DFT results

formula; system; functional; remark; E(solute at its most stable site on either fracture surface) − E(solute on a substitutional site in bulk Mo) [eV]
Ca at the Σ3 (111)[1-10] symmetric tilt grain boundary in bcc Mo; one solute atom per 0.69 nm²; r²SCAN; not checked against measurements; -4.53